First-principles data

| crystal | space group | theory | remark | total magnetic moment per atom [Bohr magnetons per atom] |
|---|---|---|---|---|
| γ-CuBr | F-43m | r2SCANh | - | 0.0 |
| Mn2CrSbO6 | R3 | r2SCAN+rVV10 | - | 0.0 |
| BaCuBSe3 | Pmn2_1 | r²SCAN | - | 0.0 |
| ErPt2Si | Pnma | PBE | 4f moments left out | 0.0 |